DFT results

* orthorhombic CaPd<sub>6</sub>In<sub>6</sub> (Immm, orthorhombic): DFT (r2SCAN) formation energy -0.6 eV atom⁻¹